r2SCAN+rVV10 gives Au3Cs3P2 (R-3m) a formation energy of -0.60 eV per atom.